DFT results

| crystal | symmetry | system | theory | substitution energy [eV] |
|---|---|---|---|---|
| ordered Cd₀.₂₅Zn₀.₇₅S₀.₇₅Se₀.₂₅ | Pma2 | In_Cd, 1 of 4 replaced | r2SCAN | 1.52 |
| Ca₂Pt₃PdZn₄ | P-4m2 | Li_Zn (site 2 of 3), 1 of 16 replaced | PET-OMat-S (machine-learned potential) | 0.07 |
| MgNiP₂O₇ | C2 | N_O (site 1 of 4), 1 of 21 replaced | PBEsol | 4.10 |
| Ti₄CuAl₃ | P3m1 | In_Al (next to 9 Al and 3 Cu), 1 of 12 replaced | GAM | 0.74 |